When Nb$_4$N$_2$SnS [P-6m2, no. 187] is calculated with r²SCAN, the E$_{form}$ is -0.84 eV atom⁻¹.

We ran GGA-PBEsol on Cu$_2$AgI$_4$ [I-4, no. 82] and found that its E$_{form}$ is -0.34 eV atom⁻¹.

When TiMo$_2$Te$_6$ [R-3, no. 148] is calculated with LDA (remark: doubtful: it includes the strain energy of another functional's geometry), the E$_{form}$ is -0.29 eV atom⁻¹.

When Au$_2$BaSi [Pmmn, no. 59] is calculated with GGA-PBEsol, the E$_{form}$ is -0.48 eV atom⁻¹.

When Zn$_2$MgSe$_3$ [Imm2, no. 44] is calculated with r2SCAN+D3(BJ)-ATM, the E$_{form}$ is -1.03 eV atom⁻¹.

We ran SCAN on InAg$_2$Zr [F-43m, no. 216] and found that its E$_{form}$ is -0.14 eV atom⁻¹.

When TaHf$_2$C$_2$ [R-3m, no. 166] is calculated with PET-OMAD-S (machine-learned potential), the E$_{form}$ is -0.78 eV atom⁻¹.

When SnNiTi [P6$_3$/mmc, no. 194] is calculated with GGA-PBEsol, the E$_{form}$ is -0.46 eV atom⁻¹.